Computed values

Task: estimate the r2SCAN+rVV10 result for hexagonal Be(0001) on top of hexagonal Al5C3N(0001).
Answer: shortest distance across 1.83 Å and interface dipole 1.28 eV

Task: estimate the r2SCAN+rVV10 with HSE06 band edges result for orthorhombic Ba2ZnBi2(110) contacted by hexagonal Ru(10-10) (remark: this method failed a lab check: a barrier's change between two metals on one substrate).
Answer: electron barrier 0.0427 eV and hole barrier -0.0108 eV

Task: estimate the r2SCAN+rVV10 with HSE06 band edges result for an Al(111) contact to ML α-In2Se3 (tetrahedral In down) (remark: this method failed a lab check: a barrier's change between two contacts, against spectra).
Answer: electron barrier 0.211 eV and hole barrier 1.33 eV

Task: estimate the r2SCAN+rVV10 result for A-type Nd2O3(0001) on top of monoclinic PbTi3O7(001).
Answer: work of separation 1.86 J/m², shortest distance across 1.79 Å and interface dipole 0.0780 eV

Task: estimate the r2SCAN+rVV10 with HSE06 band edges result for cubic CdF2(110) contacted by Heusler Co2FeSi(110), coincidence cell 2 (remark: this method failed a lab check: a barrier's change between two metals on one substrate).
Answer: electron barrier 0.925 eV and hole barrier 4.30 eV

Task: estimate the r2SCAN+rVV10 with HSE06 band edges result for orthorhombic AlGaN2(010) [wurtzite (10-10)]/hexagonal GaN(10-10).
Answer: valence offset (film less substrate) -0.434 eV and conduction offset (film less substrate) 0.755 eV

Q: What does r2SCAN+rVV10 with HSE06 band edges give for hexagonal GaN(0001)A contacted by fcc Cu(111), coincidence cell 3 (remark: this method failed a lab check: a barrier's change between two metals on one substrate)?
A: The electron barrier is 1.36 eV and the hole barrier is 1.84 eV.
In experiments on Cu on GaN, the Schottky barrier for electrons is 0.85 eV (XPS).

Task: estimate the r2SCAN+rVV10 with HSE06 band edges result for trigonal MgO2H2(0001)/cubic GaSb(111)A.
Answer: valence offset (film less substrate) -1.98 eV and conduction offset (film less substrate) 3.95 eV

Q: What does r2SCAN with HSE06 band edges give for the CdS(0001)/NbSi2 interface (remark: this method failed a lab check: a barrier's change between two contacts on one III–V crystal; this method failed a lab check: a barrier's change between two nitrides or other such compounds on Si or Ge)?
A: The electron barrier is -0.177 eV and the hole barrier is 2.34 eV.

Q: What does an estimate of the branch point (r2SCAN) give for PbGe15O32 (space group Cmmm, orthorhombic)?
A: The height of the branch point above the valence-band top is 2.69 eV.

Task: estimate the r2SCAN+rVV10 result for rock-salt MgO(100) on top of tetragonal InPS4(100).
Answer: work of separation 0.196 J/m², shortest distance across 2.92 Å and interface dipole 0.0446 eV

Q: What does DFT (r2SCAN) give for Pt3Ni/a-Al2O3 (remark: a learned potential made the glass)?
A: The work function of the parted electrode is 5.27 eV and the unrelaxed work of separation is 1.39 J/m².

Task: estimate the DFT (r2SCAN) result for NaLa2CuGa2Ta2O12 (space group P42/n, tetragonal).
Answer: volume 11.7 Å³/atom

Task: estimate the r2SCAN+rVV10 result for bcc Nb(110) on top of cubic SrTiO3(100) (remark: this method failed a lab check: work of separation).
Answer: work of separation 2.83 J/m²

Task: estimate the r2SCAN+rVV10 result for hexagonal Zr5Ge3(10-10) on top of fluorite ThO2(110), coincidence cell 2.
Answer: shortest distance across 2.25 Å and interface dipole 2.78 eV

Q: What does DFT (r2SCAN) give for Fe2CoB2 (space group P4/mbm)?
A: The largest atomic moment is 2.36 μB, the magnetisation is 1.68 T, the size of the spin polarisation at Fermi level is 45 % and the lead of parallel spins over the best other order is 116.4 meV per magnetic atom.

Q: What does r2SCAN+rVV10 with HSE06 band edges give for cubic NaBr(100) contacted by monoclinic CuAl(11-2) (remark: this method failed a lab check: a barrier's change between two metals on one substrate)?
A: The electron barrier is 1.83 eV and the hole barrier is 3.51 eV.

Q: What does r2SCAN+rVV10 with HSE06 band edges give for cubic KCl(100)/tetragonal AcOBr(001)?
A: The valence offset (film less substrate) is -0.474 eV and the conduction offset (film less substrate) is 0.937 eV.

Q: What does r2SCAN+rVV10 with HSE06 band edges give for orthorhombic SrZrO3(001)/cubic AlAs(110)?
A: The valence offset (film less substrate) is -3.06 eV and the conduction offset (film less substrate) is 0.266 eV.

Q: What does r2SCAN+rVV10 with HSE06 band edges give for cubic ZnS(110)/defect chalcopyrite ZnAl2Se4(100)?
A: The valence offset (film less substrate) is -0.108 eV and the conduction offset (film less substrate) is 0.0674 eV.

Task: estimate the r2SCAN+rVV10 with HSE06 band edges result for orthorhombic RuSb2(110) contacted by cubic YbHg(110) (remark: this method failed a lab check: a barrier's change between two metals on one substrate).
Answer: electron barrier -0.0488 eV and hole barrier 0.570 eV

Task: estimate the derived from HSE06 and from an estimate of the branch point (r2SCAN) result for BiMgZnInO6 (space group R3, rhombohedral).
Answer: shifted height of the branch point above the conduction-band bottom 1.170 eV

Q: What does r2SCAN+rVV10 give for orthorhombic Pd2B(101) on top of tetragonal CuGaS2(101) (remark: this method failed a lab check: work of separation)?
A: The work of separation is 1.27 J/m².

Q: What does r2SCAN+rVV10 with HSE06 band edges give for Fm-3m RbF(100) on P-43m Cu3TaSe4(100)?
A: The valence offset (film less substrate) is -2.95 eV and the conduction offset (film less substrate) is 2.39 eV.

Q: What does r2SCAN with HSE06 band edges give for the Ge(110)/α-FeSi2 interface?
A: The electron barrier is 0.582 eV and the hole barrier is 0.0708 eV.

Q: What does r2SCAN+rVV10 give for Fm-3m CsF(100) on F-43m CdS(100)?
A: The work of separation is 0.549 J/m², the shortest distance across is 2.26 Å and the interface dipole is -1.97 eV.

Q: What does r2SCAN+rVV10 give for wolframite InNbO4(010) on top of monoclinic Ta2O5(111)?
A: The work of separation is 1.08 J/m², the shortest distance across is 2.07 Å and the interface dipole is -0.263 eV.

Task: estimate the r2SCAN+rVV10 with HSE06 band edges result for P63/mmc Ti3Al(10-10) on F-43m AlSb(110) (remark: this method failed a lab check: a barrier's change between two metals on one substrate).
Answer: electron barrier 0.796 eV and hole barrier 0.758 eV

Task: estimate the HSE06 + spin-orbit coupling result for the Si/Ge1−xSnx (x = 0.03125) heterojunction, strained to Si0.93Ge0.07 (110).
Answer: electron barrier from the first layer into the second 0.0935 eV, hole barrier from the first layer into the second -1.12 eV, calculated first layer's gap 1.10 eV and calculated second layer's gap 0.0823 eV

Q: What does r2SCAN+rVV10 give for tetragonal TaO2(100) on top of hexagonal Cd(0001)?
A: The work of separation is 0.422 J/m², the shortest distance across is 2.45 Å and the contact potential is 0.432 eV.

Task: estimate the r2SCAN+rVV10 result for Fm-3m NaCl(100) on Fddd Ag2SO4(011).
Answer: work of separation 0.517 J/m², shortest distance across 2.35 Å and interface dipole -0.760 eV

Task: estimate the r2SCAN+rVV10 with HSE06 band edges result for trigonal CaI2(0001)/rhombohedral Bi2GeTe4(0001).
Answer: valence offset (film less substrate) -1.67 eV and conduction offset (film less substrate) 2.27 eV